First-principles data

Compound	Case	Method	Remark	Result
O vacancy near the interface of SiO2 on the (0001) and (000-1) faces of 4H-SiC	0.9 Å into the amorphous SiO2 from interface 1, the Si face, (0001), of 4H-SiC against SiO2, total charge 0, reaction: Si-Si + H2 → Si-H + H-Si	RPBE	one path at one site in one model; may include a change elsewhere in the stack; not checked against measurements	EIS relative to neutral site + H2(g) 1.17 eV; ETS − E(site⁰) − E(H2, gas) 2.59 eV; energy of the final state with respect to the neutral site plus free H2 0.47 eV
initially bare Al(110), after adsorbing 4.4 N per nm²	0.90 nm² cell	r2SCAN+rVV10	a rebuilt layer, which a real surface needn't reach	number of back bonds broken in the simulation cell 6